DFT results

Calculations on the (10-11) face of Sr3FeN3 (space group #176) with r2SCAN yield a ΔE_ads of undissociated NH3 at the r²SCAN level of -0.74 eV.
With r2SCAN, we obtain for the (105) face of CaIrGe2 (space group #71) a surface energy γ of 1.03 J/m².
Calculations on Ta2ReB2 (space group #127) with r2SCAN yield a compression modulus of 321 GPa.
With r2SCAN, we obtain for Mg3TeO6 (space group R-3) a depth of the in-gap state of the self-trapped hole of 2.18 eV and a stabilisation energy of the self-trapped hole relative to the delocalised hole of 0.797 eV.
Calculations on Dy2Ho2Ir3 (space group #166) with r2SCAN yield an average volume per atom of 21.9 A^3/atom.
Calculations on the (20-1) face of MoGeAs (space group #12) with the study of adsorption in HSE06 (starting from r2SCAN's structures) yield an energy of adsorption of CO from the Heyd–Scuseria–Ernzerhof (HSE06) functional of -1.126 eV.
With r2SCAN+rVV10, we obtain for Cu2HgGeTe2S2 (space group #5) a shear modulus G of 25 GPa and a modulus of elasticity in tension of 66 GPa.
Calculations on Al2Se2S (space group #44) with r2SCAN+rVV10 yield a compression modulus of 36 GPa.
Calculations on Cs3InO3 (space group P21/c) with r2SCAN yield a magnetic moment per atom of 0.00 μB per atom.
With r2SCAN+rVV10, we obtain for the point defect V_Bi^{0} in CaScBi (space group #139) (bismuth-rich environment) a formation enthalpy of 4.09 eV.
Calculations on Sc2GeTe4 (space group #12) with HSE06 yield a calculated smallest direct gap of 1.57 eV and a calculated band gap with SOC of 1.23 eV.
Calculations on Sr2BeO3 (space group C2/c) with r2SCAN yield an average surface energy γ_avg of the Wulff particle of 0.817 J/m², a Wulff area ratio A_{hkl}/A_total for the dominant form of 38 %, a flatness of the equilibrium crystal shape of 1.04, an elongation of the equilibrium crystal shape of 1.21, a particle sphericity from the Wulff construction of 0.93 and a formation energy of a 5 nm nanoparticle of -2.801 eV per atom.
Calculations on the (012) face of CoNi3Ge4 (space group #11) (without spin polarization) with RPBE yield a surface energy γ of 1.10 J/m².
With r2SCAN+rVV10, we obtain for pyrochlore Lu2Ti2O7 (space group Fd-3m) a heat of formation of -3.67 eV per atom.
With r2SCAN, we obtain for SrCu3Si2 (space group #191) an average volume per atom of 16.0 A^3/atom.
Calculations on AgPt8Sn7S8 (space group P1) with r2SCAN yield a compression modulus of 125 GPa.
With r2SCAN, we obtain for Ag2TiTeO6 (space group #146) a theoretical density of 6.15 g/cm³, an energy relative to competing phases of -3 meV per atom and an E_coh per atom of 4.45 eV per atom.
Calculations on SbTeS2 (space group #1) with HSE06 yield a calculated smallest direct gap of 1.44 eV and a calculated band gap with SOC of 1.04 eV.
Calculations on Ni7VO16 (space group P-3m1) with r2SCAN+U+rVV10 (remark: the magnetic order is undecided) yield a magnetic moment per atom of 0.04 μB per atom.
Calculations on the (211) face of Ag16BiIn7B8S32 (space group #82) with r2SCAN yield a surface energy γ of 0.44 J/m².
With r2SCAN+rVV10, we obtain for InSbTe3 (space group #11) an average volume per atom of 32.3 A^3/atom.
With r2SCAN+rVV10, we obtain for the (31-42) surface of skutterudite Sn3Ir2Te3 (space group R-3) a surface energy γ of 1.18 J/m².
With HSE06, we obtain for AgZnInSe3 (space group #122) a calculated Eg of 1.27 eV.
With r2SCANh, we obtain for Lu6MgZrTa8O32 (space group #5) (without spin polarization) a calculated Eg of 5.62 eV.